First-principles data

Task: estimate the DFT (PBEsol) result for monoclinic As3 Be2 N1 Si2 [C2].
Answer: absorption edge at α = 10 μm⁻¹ 2.150 eV, R(589 nm) 38.15 %, index of refraction n for 589 nm light 4.185, optical extinction coefficient at a wavelength of 589 nm 0.424, index of refraction n for 193 nm light 1.712 and optical extinction coefficient at a wavelength of 193 nm 2.644

Q: What does vdW-DF-cx give for tetragonal tantalum phosphide (TaP) [I41md] ((100) in-plane biaxial strain of +3%)?
A: The energy relative to the unstrained structure is 28.10 meV per atom and the average in-plane stress (tensile positive) is 9.524 GPa.

Q: What does B1WC give for monoclinic C20H18 [C2]?
A: The computed band gap is 4.01 eV.

Task: estimate the EAM (force field) result for rhombohedral Ta7 W1 [R-3m].
Answer: arithmetic mean of the Voigt and Reuss shear moduli 76.17 GPa, E_Hill 203.4 GPa, elastic stiffness c11 317.3 GPa, elastic stiffness c12 156.7 GPa, elastic stiffness c13 144.1 GPa and elastic stiffness c33 325.6 GPa

Q: What does HSEsol give for tetragonal Ca2 Ni2 O5 [P4/mmm] ((110) in-plane biaxial strain of +3.6%)?
A: The volume is 11.2 Å^3/atom.

Q: What does SevenNet-0 (machine-learned potential) give for orthorhombic Ag2 Ge1 Hg1 Se4 [Pmn21]?
A: The bulk modulus K is 42 GPa.

Q: What does rVV10 give for C18H16N2O4 [P-1] (remark: doubtful)?
A: The hole effective mass (harmonic mean over directions) is 4.472 m₀.

Task: estimate the r2SCAN+rVV10 result for SnSi7C3Ge5 [R3m] (+2.25% shear strain between [1-100] and [11-20]).
Answer: DOS near EF (about ±0.4 eV) 0.093 states/eV per atom, energy relative to the unstrained structure 1.654 meV per atom and stress in shear 1.283 GPa